| Formula | System | Method | ΔE<sub>rxn</sub> for hydrolytic decomposition yielding H<sub>2</sub>S [eV per H₂O] |
|---|---|---|---|
| NaCl-type thorium monosulfide | anion: S | r2SCAN | -2.18 |